First-principles data

When SnNbBa2O6 in Fm-3m, cubic is calculated with MACE-MPA-0 (machine-learned potential) (remark: doubtful: the cell and its end members may not have kept one structure), the mixing enthalpy with respect to Pm-3m BaNbO3 and Pm-3m BaSnO3 is 22.73 meV/atom.